Simulation summary

When tantalum cluster (n = 4) on a bare ZrN(100) substrate (lowest-energy flat-lying configuration) is calculated with r2SCAN+rVV10, the shortest Ta-Ta internuclear distance in the cluster is 2.64 angstrom, the shortest bond length to surface N is 2.04 angstrom, the Σq_Bader over the cluster atoms is 0.11 e, the ms of the cluster (Hirshfeld, net) is 2.4 μ_B and the energy to detach the cluster from the support with its shape held frozen (positive if bound) is 13.79 eV.